Calculated properties

Crystal, System, Theory, Remark, Result
"Ir(111), with a quarter layer of O in fcc hollows (2×2)", "Sn atom (bonded to 4 N, and to O and Ir of the surface) of intact adsorbed Sn(NMe2)4, coverage 0.98 per nm²", RPBE ΔSCF on r²SCAN+rVV10 geometries, "not checked against measurements; partly dissociated, with a bond stretched by over 18%", "core-level Sn 3d5/2 binding-energy shift (relative to Sn bonded to 4 N in gaseous Sn(NMe2)4, after adding the adsorbate-free surface's work function) -0.57 eV"
gaseous bis(1-dimethylamino-2-methyl-2-propoxo)tin (Sn(dmamp)2), "Sn atom (bonded to 2 O and 2 N), isolated molecule", HSE06 ΔSCF on r²SCAN+rVV10 geometries, -, core-level Sn 3d5/2 binding-energy shift (relative to Sn bonded to 4 C in gaseous SnMe4) -0.48 eV
hydroxylated monoclinic HfO₂ (1̄11) facet with 2.3 terminal OH and 2.3 μ-OH groups per nm², "Sn atom (in C8H25N4Sn; bonded to 4 N, and to 2 O of the surface) of reacted Sn(NMe2)4 (turned into C8H25N4Sn (with H from the slab, on Hf and O)), 0.76 nm⁻² coverage", r²SCAN ΔSCF on r²SCAN+rVV10 geometries, not checked against measurements; other products may be lower, core-level Sn 3d5/2 binding-energy shift (relative to Sn bonded to 4 N in gaseous Sn(NMe2)4) 0.47 eV; initial-state part of the Sn 3d5/2 shift (relative to Sn bonded to 4 N in gaseous Sn(NMe2)4) 1.54 eV; final-state (screening) part of the Sn 3d5/2 shift (relative to Sn bonded to 4 N in gaseous Sn(NMe2)4) -1.07 eV
α-cristobalite SiO2(101) with 4.9 single silanols per nm², "Sn atom (in C6H18N3O3Sn; bonded to 3 N, and to O of the surface) of the adsorbed product of the step O-Sn(NMe2)3* + O3 → O-Sn(NMe2)2(NMeCH2-OOOH)* (earlier: Sn(NMe2)4 binds at O-H and loses NMe2 as HNMe2), coverage 0.61 per nm²", PBEsol ΔSCF on r²SCAN+rVV10 geometries, not checked against measurements; the product may have lower forms, core-level Sn 3d5/2 binding-energy shift (relative to Sn bonded to 4 N in gaseous Sn(NMe2)4) 1.27 eV